Within SevenNet-0 (machine-learned potential), Cu substituting for Te (site 3 of 3) in alpha-As2Te3 (space group C2/m) (1 in 18) (remark: doubtful: it includes the strain energy of another functional's geometry) is found to have a substitution energy of 1.09 eV.

Ca-site Cd in CaFePN (space group #129) (1 of 8 replaced) was studied in r2SCAN meta-GGA, where its substitution energy equals 3.94 eV.

Te-site Bi (site 5 of 6) in Cd3Zn5Te8 (space group #25) (1 of 16 replaced) was studied in r2SCAN meta-GGA (remark: doubtful), where its substitution energy equals 1.96 eV.

Within LDA+SOC, C-site N in Ti2CSb (space group #166) (1 of 7 replaced) (remark: doubtful: it includes the strain energy of another functional's geometry) is found to have a substitution energy of -2.19 eV.

Bi-site Sb in Ti4SnBiN2 (space group #187) (1 of 4 replaced) was studied in MACE-MPA-0 (machine-learned potential), where its substitution energy equals -0.73 eV.

Within vdW-DF2, Al-site Cd (site 3 of 3) in RuNi4Al5 (space group #123) (1 of 20 replaced) is found to have a substitution energy of 1.87 eV.

Within PET-MAD-S 1.6 (machine-learned potential), In-site Ag in TiAl3-type Pd3In (1 of 8 replaced) is found to have a substitution energy of 1.90 eV.

Sc-site W (8-fold site) in Sc5Ge3 (space group #193) (1 of 20 replaced) was studied in PET-OMat-S (machine-learned potential), where its substitution energy equals 1.91 eV.

Within SOGGA11, La-site K (next to 2 As, 1 Sb and 3 Te) in La6Sb2AsTe3 (space group #2) (1 of 18 replaced) (remark: doubtful: it includes the strain energy of another functional's geometry) is found to have a substitution energy of 2.80 eV.

Sc-site Mo (site 2 of 2) in Sc6PTe3Se2 (space group #12) (1 of 18 replaced) was studied in DFT (PBEsol), where its substitution energy equals 3.46 eV.

Within r2SCAN+SOC, Ga-site Al (site 1 of 3) in Sr2Pt3AuGa4 (space group #21) (1 of 12 replaced) is found to have a substitution energy of -0.29 eV.

Sc-site Nb (next to 2 Hf, 9 Sc and 1 Zr) in Sc8Hf2Zr (space group #2) (1 of 24 replaced) was studied in DFT (PBEsol), where its substitution energy equals 0.42 eV.